Task: estimate the v2-sregTM result for manganese tetraboride (MnB<sub>4</sub>) in Immm (+3% shear strain between [001] and [100]).
Answer: D(E) averaged from about 0.2 eV below to about 0.2 eV above E<sub>F</sub> 0.117 states/eV per atom, near-E<sub>F</sub> spin polarization -21.32 % and highest spin magnetic moment among all atomic sites 0.620 μB

Task: estimate the PBEsol result for CoMnTi<sub>4</sub> in Cmmm.
Answer: V/N 14 Å^3/atom

Q: What does rev-vdW-DF2 give for antimonyl chloride (SbOCl) in P4/nmm?
A: The computed bandgap energy is 1.8 eV.

Q: What does r2SCAN give for GaSb in I-4m2?
A: The V/N is 23 Å^3/atom.

Q: What does HSE06 give for Zn<sub>4</sub>Li<sub>5</sub>Ta in P4/mmm?
A: The V/N is 16 Å^3/atom.

Task: estimate the HSE06 result for GaCo<sub>4</sub>Y<sub>4</sub> in C2/m (remark: doubtful: it relaxed to a cell whose proportions differ from the given one's by over 8%).
Answer: formation energy 0.0 eV/atom

Q: What does PBEsol give for Pb3Be3S2Se4 in Cm?
A: The median ħω of optical transitions is 4.099 eV and the hole conductivity effective mass (directional harmonic mean) is 0.530 m_e.

Task: estimate the r2SCAN result for Mn<sub>6</sub>O in P-31m (-2.25% uniaxial strain along [11-20], other dimensions held).
Answer: computed bandgap energy 0.0 eV

Task: estimate the PET-OMat-S (machine-learned potential) result for Co<sub>2</sub>ZrGe<sub>3</sub> in I4/mmm (remark: without LO-TO splitting).
Answer: highest phonon wavenumber at q = 0 (without LO–TO splitting) 341 cm^-1

Task: estimate the PET-MAD-S 1.6+D3(BJ) (machine-learned potential) result for SnHf<sub>4</sub>S<sub>3</sub>Se<sub>7</sub> in P3m1 (+1.6% uniaxial strain along [1-100], other dimensions held).
Answer: total energy per atom referenced to zero strain 2.294 meV atom⁻¹ and uniaxial normal stress (compression negative) 1.862 GPa

Q: What does PBEsol+U give for PbMnCdF6 in P312?
A: The CBM effective mass is 0.62 m_e.

Task: estimate the r2SCAN result for BiIn<sub>2</sub>Cu<sub>2</sub>Co<sub>2</sub>Sb in P1 (P1 order with 50% unlike pairs).
Answer: density 9.736 g/cm3, mean nearest-neighbour distance 2.578 angstrom, length of lattice vector a 6.571 angstrom, lattice constant b 6.611 angstrom and lattice constant c 9.505 angstrom